Formula	Space group	Case	Theory	Remark	Result
ZnAuGe₂	Pmn2₁	-	PET-OMAD-S (machine-learned potential)	doubtful: it relaxed to a cell whose proportions differ from the given one's by over 8%; without LO-TO splitting	highest optical phonon frequency at Γ 197 cm-1
WGeSi	I4mm	-	PET-OMAD-S (machine-learned potential)	without LO-TO splitting	highest optical phonon frequency at Γ 355 cm-1
HfNbSe₄	P2/m	-	PBE+D3(BJ)	-	atomic volume 22 Å³ per atom
HfMoO₄	Pc	-	MACE-MPA-0 (machine-learned potential)	-	lowest zone-center optical phonon frequency (negative if imaginary) 100.5 cm-1
fluorite-type strontium fluoride	-	(110)-plane biaxial strain: +1%, cell clamped out of plane	GW (G₀W₀@PBE)	-	calculated energy gap 10.1 eV
InAlNSb	R3m	uniaxial [1-100] strain of -2.25%, laterally clamped	PBE	-	average nearest-neighbor distance 2.159 angstrom; min. N–1NN distance 1.862 angstrom; longest N bond length in the first coordination shell 1.862 angstrom
SrPdF4	I4/mcm	on the lattice of BaPdF4	PBE	doubtful	hole effective mass (harmonic mean over directions) 5.558 m0
Ti₂PdNiSi₄	Pm	under uniaxial strain of +3.6% in the [001] direction	PBEsol	-	density of states within about 0.2 eV of the Fermi energy 0.517 states/eV per atom; E(ε) − E(0) 5.324 meV per atom; uniaxial stress σ (positive in tension) 3.133 GPa
Ba2LaNbO6	C2/m	-1.5% uniaxial strain along [001]	HSE06@PBE	-	calculated direct gap E_g,dir 5.092 eV
GaAlSb₂	R3m	(0001) plane strained biaxially by +1%	PBE	-	lowest zone-center optical phonon frequency (negative if imaginary) 45.79 cm-1
SnGe₃O₈	Pmmm	-	LDA	-	calculated direct gap E_g,dir 0.504 eV
La₄Al₃FeO₁₂	Im-3m	-	HSEsol	-	maximum local spin moment 0.937 μB
Co₃NiSi₈	C2/m	(001) plane strained biaxially by -1%	PBEsol	-	longest Si bond length in the first coordination shell 2.334 angstrom; ε_⊥ (normal to the (001) plane) 1.013 %
Ge4S2SeTe	Pm	-	GLLB-SC	-	CBM effective mass 0.18 m0
antiperovskite Fe₃AlC	-	-	PBEsol	doubtful	isotropic Poisson ratio (VRH) 0.235; longitudinal sound velocity v_l (polycrystalline) 6.877 km/s
Hg2CuTi-type Ti₂CoSi	-	(001)-plane biaxial strain: +2%, cell clamped out of plane	r2SCAN	-	net magnetic moment μ 0.8 μB per atom